Calculated properties

Task: estimate the LAK on r²SCAN geometries result for an In atom (bonded to 5 O; 2.51 Å from the defect) at interstitial H (charge +1; as a hydroxyl; nearest metals In at 2.5 Å, Ga at 2.6 Å, In at 2.7 Å, In at 2.7 Å and In at 2.7 Å) in amorphous In-Ga-Zn oxide (In:Ga:Zn = 3:1:1) (remark: such values missed their lab check, which had only other elements; a learned potential made the glass; the sign means little, as η is near 1).
Answer: indium-115 quadrupolar coupling C_Q 207 MHz

Task: estimate the DFT (r2SCAN) result for an In atom (with a share of the trapped electrons; neighbours O at 2.08, 2.08 and 2.15 Å; nearest metal In at 2.97 Å; 2.36 Å from the defect) at an O vacancy holding one H (charge -1; as H on metal; the missing O was bonded to 4 In; nearest metals In at 1.7 Å, In at 2.4 Å, In at 2.4 Å, In at 2.8 Å and Zn at 3.4 Å) in amorphous InZnO_x (In/Zn = 5/1) (remark: such values missed their lab check, which had only other elements; a learned potential made the glass; metals trap two of the electrons, and in HSE06 such forms are almost never as stable as charge +1).
Answer: indium-115 quadrupolar coupling C_Q 168 MHz and electric field gradient asymmetry parameter 0.47

Task: estimate the HSE06 on r²SCAN geometries result for an In atom (bonded to 6 O at 2.11 to 2.25 Å) in amorphous InZnO_x (In/Zn = 2/1) (quenched structure 7, no defects) (remark: such values missed their lab check, which had only other elements; a learned potential made the glass).
Answer: indium-115 quadrupolar coupling C_Q 126 MHz

Q: What does DFT (r2SCAN) give for an In atom (bonded to 6 O; 2.48 Å from the defect) at interstitial H (charge +1; as a hydroxyl; nearest metals Ga at 2.4 Å, In at 2.5 Å, Ga at 2.5 Å, Ga at 2.8 Å and Ga at 3.0 Å) in amorphous InGaZnO_x (In/Ga/Zn molar ratio 2/3/1) (remark: such values missed their lab check, which had only other elements; a learned potential made the glass; includes a lasting rearrangement of the glass)?
A: The indium-115 quadrupolar coupling C_Q is 204 MHz and the electric field gradient asymmetry parameter is 0.35.

Q: What does DFT (r2SCAN) give for an In atom (bonded to 6 O; 2.96 Å from the defect) at interstitial H (charge +1; as a hydroxyl; nearest metals In at 2.5 Å, In at 2.5 Å, In at 2.8 Å, In at 3.0 Å and In at 3.1 Å) in amorphous InGaO_x (In/Ga = 2/1) (remark: such values missed their lab check, which had only other elements; a learned potential made the glass)?
A: The indium-115 quadrupolar coupling C_Q is -90 MHz and the electric field gradient asymmetry parameter is 0.66.

Task: estimate the HSE06 on r²SCAN geometries result for an In atom (bonded to 6 O at 2.07 to 2.34 Å) in amorphous InGaZnO_x (In/Ga/Zn molar ratio 1/3/2) (quenched structure 6, no defects) (remark: such values missed their lab check, which had only other elements; a learned potential made the glass).
Answer: indium-115 quadrupolar coupling C_Q 187 MHz

Task: estimate the LAK on r²SCAN geometries result for an In atom (bonded to 5 O and 1 H; to 6 O without the defect; 2.03 Å from the defect) at an O vacancy holding two H (charge +2; as one H on metal and a hydroxyl; the missing O was bonded to 4 In; nearest metals In at 2.1 Å, In at 2.3 Å, In at 2.5 Å, In at 2.6 Å and Ga at 3.3 Å) in amorphous InGaZnO_x (In/Ga/Zn molar ratio 4/1/1) (remark: such values missed their lab check, which had only other elements; a learned potential made the glass).
Answer: indium-115 quadrupolar coupling C_Q -179 MHz

Q: What does HSE06 on r²SCAN geometries give for an In atom (with a share of the trapped electrons; neighbours O at 2.08, 2.13, 2.17 and 2.59 Å; nearest metal In at 2.89 Å; 1.43 Å from the defect) at an O vacancy with one H 3.3 Å away (charge -1; as H on metal; the missing O was bonded to 3 In; the metals nearest to the vacant site are In at 1.4 Å, In at 1.9 Å, In at 2.3 Å, In at 3.1 Å and In at 3.8 Å) in In2O3 with an amorphous structure (remark: such values missed their lab check, which had only other elements; a learned potential made the glass; metals trap two of the electrons, and in HSE06 such forms are almost never as stable as charge +1)?
A: The indium-115 quadrupolar coupling C_Q is 258 MHz and the electric field gradient asymmetry parameter is 0.71.

Q: What does HSE06 on r²SCAN geometries give for an In atom (bonded to 6 O at 2.03 to 2.23 Å) in amorphous InGaO_x (In/Ga = 1/1) (quenched structure 7, no defects) (remark: such values missed their lab check, which had only other elements; a learned potential made the glass; the sign means little, as η is near 1)?
A: The indium-115 quadrupolar coupling C_Q is 122 MHz.

Q: What does DFT (r2SCAN) give for an In atom (bonded to 6 O; to 5 O without the defect; 3.75 Å from the defect) at interstitial H (charge -1; as H on metal; nearest metals Zn at 1.7 Å, Zn at 1.7 Å, In at 3.2 Å, In at 3.2 Å and Zn at 3.5 Å) in amorphous In-Ga-Zn oxide (In:Ga:Zn = 2:1:2) (remark: such values missed their lab check, which had only other elements; a learned potential made the glass; usually not the lowest form at this charge)?
A: The indium-115 quadrupolar coupling C_Q is -239 MHz and the electric field gradient asymmetry parameter is 0.82.

Task: estimate the DFT (r2SCAN) result for an In atom (bonded to 6 O at 2.09 to 2.38 Å) (the lower in coupling of 2 such) in amorphous In-Ga oxide (In:Ga = 3:1) (defect-free, quenched sample 8) (remark: such values missed their lab check, which had only other elements; a learned potential made the glass).
Answer: indium-115 quadrupolar coupling C_Q -213 MHz and electric field gradient asymmetry parameter 0.64

Task: estimate the DFT (r2SCAN) result for an In atom (bonded to 5 O and 1 H; to 6 O without the defect; 2.16 Å from the defect) at an O vacancy holding one H (charge +1; as H on metal; the missing O was bonded to 2 In and 1 Ga; nearest metals In at 1.8 Å, In at 2.2 Å, Ga at 2.8 Å, In at 3.2 Å and In at 3.6 Å) in amorphous InGaZnO_x (In/Ga/Zn molar ratio 10/1/1) (remark: such values missed their lab check, which had only other elements; a learned potential made the glass).
Answer: indium-115 quadrupolar coupling C_Q 229 MHz and electric field gradient asymmetry parameter 0.76

Task: estimate the HSE06 on r²SCAN geometries result for an In atom (with a share of the trapped electrons; neighbours O at 2.10, 2.13, 2.22 and 2.27 Å; nearest metal Zn at 2.84 Å; 2.43 Å from the defect) at an O vacancy holding one H (charge -1; as H on metal; the missing O was bonded to 1 In and 2 Zn; nearest metals Zn at 1.9 Å, Zn at 2.0 Å, In at 2.4 Å, In at 2.7 Å and Zn at 2.8 Å) in amorphous InGaZnO_x (In/Ga/Zn molar ratio 5/1/6) (remark: such values missed their lab check, which had only other elements; a learned potential made the glass; metals trap two of the electrons, and in HSE06 such forms are almost never as stable as charge +1).
Answer: indium-115 quadrupolar coupling C_Q 209 MHz and electric field gradient asymmetry parameter 0.41

Task: estimate the HSE06 on r²SCAN geometries result for an In atom (bonded to 6 O; 2.60 Å from the defect) at interstitial H (charge -1; as a hydroxyl; nearest metals Ga at 2.6 Å, Ga at 2.6 Å, In at 2.6 Å, Ga at 2.6 Å and In at 2.7 Å) in amorphous InGaZnO_x (In/Ga/Zn molar ratio 3/2/1) (remark: such values missed their lab check, which had only other elements; a learned potential made the glass; it may ionize in a larger cell; metals trap two of the electrons, and in HSE06 such forms are almost never as stable as charge +1; the sign means little, as η is near 1).
Answer: indium-115 quadrupolar coupling C_Q 240 MHz

Q: What does LAK on r²SCAN geometries give for an In atom (bonded to 5 O and 1 H; to 6 O without the defect; 2.16 Å from the defect) at an O vacancy holding one H (charge +1; as H on metal; the missing O was bonded to 2 In, 1 Ga and 1 Zn; nearest metals Ga at 1.7 Å, In at 2.2 Å, In at 2.5 Å, Zn at 2.5 Å and Ga at 3.2 Å) in amorphous InGaZnO_x (In/Ga/Zn molar ratio 2/1/3) (remark: such values missed their lab check, which had only other elements; a learned potential made the glass)?
A: The indium-115 quadrupolar coupling C_Q is -216 MHz.

Q: What does DFT (r2SCAN) give for an In atom (bonded to 6 O at 2.16 to 2.30 Å) in amorphous InGaZnO_x (In/Ga/Zn molar ratio 5/1/3) (quenched structure 6, no defects) (remark: such values missed their lab check, which had only other elements; a learned potential made the glass)?
A: The indium-115 quadrupolar coupling C_Q is -147 MHz and the electric field gradient asymmetry parameter is 0.34.